Formula & Symmetry & Case & Method & Average Poisson strain [%] \\
\hline
Y2ScAlO6 & R-3 & +1.6% uniaxial strain along [0001] & PBEsol & -0.193 \\
AgSe & I4/m & -2.4% uniaxial strain along [001] & r2SCAN & 0.935 \\
CaAgTeF & P4/nmm & -1% uniaxial strain along [001] & HSE06 & 0.308 \\
Zr2Nb2Ta4SiGe3 & I4mm & -0.8% uniaxial strain along [001] & r2SCAN & 0.167 \\
TiMo2TaS8 & P-6m2 & -0.8% uniaxial strain along [1-100] & r²SCAN+D3(BJ) & 0.173 \\
1T-tantalum disulfide & - & +1% uniaxial strain along [11-20] & r²SCAN+D3(BJ) & -0.196 \\
Co4Ni4N & I4/mmm & +3.6% uniaxial strain along [001] & PBEsol & -0.987 \\
Co3Ni4 & I4/mmm & +2.4% uniaxial strain along [001] & PBEsol & -0.782 \\